| Formula | Symmetry | System | Functional | Result |
|---|---|---|---|---|
| Y₆Co₂Zn | Immm, orthorhombic | - | DFT (PBEsol) | density of electronic states g(E) within roughly 0.4 eV on either side of the Fermi level 0.997 states/eV per atom |
| Ag₄GeSb₃Te₈ | R3̄m, rhombohedral | - | OFR2 | density of electronic states g(E) within roughly 0.4 eV on either side of the Fermi level 0.308 states/eV per atom |
| V3CoNi2Si3 | P3m1 | - | DFT-LDA | density of electronic states g(E) within roughly 0.4 eV on either side of the Fermi level 0.868 states/eV per atom |
| Mg₁₄GaSn | Amm2, orthorhombic | neutral native Mg interstitial, 32 atoms per supercell | HSEsol | density of electronic states g(E) within roughly 0.4 eV on either side of the Fermi level 0.340 states/eV per atom |
| Mg₄IrPtSn₂ | P6̄m2, hexagonal | Ni-for-Ir substitution, on 1 of 4 sublattice sites | r2SCAN+rVV10 | density of electronic states g(E) within roughly 0.4 eV on either side of the Fermi level 0.206 states/eV per atom |
| Cu₆ZnO₈ | Fm3̄m, cubic | Al-for-Zn substitution, on 1 of 4 sublattice sites | r2SCAN+rVV10 | density of electronic states g(E) within roughly 0.4 eV on either side of the Fermi level 0.442 states/eV per atom |
| RuPt | R3̄m, rhombohedral | neutral Pt on the Ru site, 32 atoms per supercell | r2SCAN meta-GGA | density of electronic states g(E) within roughly 0.4 eV on either side of the Fermi level 1.256 states/eV per atom |
| Hf₂Ir₅Pt | Pbam, orthorhombic | neutral vacancy on the Ir sublattice (site 1 of 3), 32 atoms per supercell | MS-PBEl | density of electronic states g(E) within roughly 0.4 eV on either side of the Fermi level 0.672 states/eV per atom |
| AlB₂ | P6/mmm, hexagonal | Sn-for-Al substitution, on 1 of 8 sublattice sites | WC | density of electronic states g(E) within roughly 0.4 eV on either side of the Fermi level 0.147 states/eV per atom |
| Y₃ZrRh₄ | P4/mmm, tetragonal | Hf-for-Y substitution (14-fold site), on 1 of 12 sublattice sites | r2SCAN meta-GGA | density of electronic states g(E) within roughly 0.4 eV on either side of the Fermi level 0.588 states/eV per atom |
| RhAgP2O8 | P-1 | - | HSE06 hybrid DFT | density of electronic states g(E) within roughly 0.4 eV on either side of the Fermi level 0.012 states/eV per atom; maximum local spin moment 0.583 Bohr magnetons |
| Ni₅InP | P4/mmm, tetragonal | Co-for-Ni substitution (12-fold site), on 1 of 20 sublattice sites | DFT (PBEsol) | density of electronic states g(E) within roughly 0.4 eV on either side of the Fermi level 0.596 states/eV per atom |